Calculated properties

ZrNb2Si2C5 in #156, As_C center (next to 4 Nb), substituted fraction x = 1/20 by r2SCAN+SOC → density of states within about 0.4 eV of the Fermi level 0.238 states/eV per atom
SnSi3C2Ge2 in #156, Bi_Si center (next to 3 C and 1 Ge), substituted fraction x = 1/12 by r2SCAN → density of states within about 0.4 eV of the Fermi level 0.104 states/eV per atom